DFT results

HSE06 ΔSCF on r2SCAN+rVV10 geometries run on (101) face of alpha-cristobalite SiO2 carrying 4.9 hydroxyls per square nanometre as single silanols, C atom (in C2H5Cl3Ta; bonded to 3 H and C) of the adsorbed product of the step O-TaCl4* + BEt3 → O-TaEtCl3* + BEt2Cl (earlier: TaCl5 binds at O-H and loses Cl as HCl), adsorption density 0.61 nm⁻² (remark: its lab check passed, but had no case like this; the product may have lower forms) finished: C 1s binding energy (referenced to the vacuum level of the adsorbate-free surface, calibrated to one measured line) = 290.39 eV
RPBE ΔSCF on r2SCAN+rVV10 geometries run on (2×2)-O_hcp/Ru(0001) at θ_O = 0.25, C atom (bonded to 3 H and Al, and to Ru of the surface) of intact adsorbed AlMe3, adsorption density 0.99 nm⁻² (remark: its lab check passed, but had no case like this; partly dissociated, with a bond stretched by over 18%; at best metastable, as a reacted form is lower) finished: E_B(C 1s) (E_F = 0, calibrated to one experimental line) = 283.57 eV